Simulation summary

1. gaseous WCl5(thf), name: pentachloro(tetrahydrofuran)tungsten: ωB97X-D3(BJ) stockholder (Hirshfeld) charge on W 0.49 e, algebraically smallest Hirshfeld charge of an individual chlorine atom -0.18 e, Hirshfeld charge of the most positive chlorine atom -0.12 e, Hirshfeld fragment charge, THF 0.28 e, Hirshfeld spin population on the W atom 0.74, minimum Hirshfeld spin population on any Cl atom 0.01
2. H-covered Ge(111), reaction GaCl3(g) + H* → GaCl2* + HCl(g) (exchange with a surface group; the two bonds swap partners) at a surface Ge atom, 1.25 nm² cell: rev-vdW-DF2//r²SCAN+rVV10 (remark: not checked against measurements) activation energy with respect to the adsorbed reactant 1.11 eV, apparent barrier referenced to separated reactants 0.48 eV, Ea,rev (from adsorbed products) 0.83 eV
3. Mo2C in Pbcn, germanium diffusing by the vacancy mechanism, on Mo's site, paired with a vacancy of Mo, axes a < c < b, rich limits set by the pure elements or spontaneous vacancies, ignoring other compounds: r2SCAN meta-GGA (remark: this method missed its lab check; diffusion in real samples may be far faster) Mo-rich activation energy for diffusion via equilibrium vacancies 4.81 eV, C-rich activation energy for diffusion via equilibrium vacancies 4.56 eV
4. a-SiO2 (4.1 OH/nm²), Ge atom (in GeH2; bonded to 2 H, and to 2 O of the surface) of the adsorbed product of the step O-H* + O-GeH3* → (O)2GeH2* + H2 (earlier: Ge2H6 binds at O-H and loses GeH3 as GeH4; GeH3 = germyl), coverage 0.69 per nm²: r²SCAN on r²SCAN+rVV10 geometries (remark: one small patch, and a learned potential made the glass; the surface is metastable, as it has a lower form; the product may have lower forms) ground-state Bader charge of Ge 1.90 e, Ge Bader charge (core-hole state, incl. hole charge) 2.09 e, adsorbate's uptake of Bader electrons in response to core ionisation (overstates the charge transfer) 0.37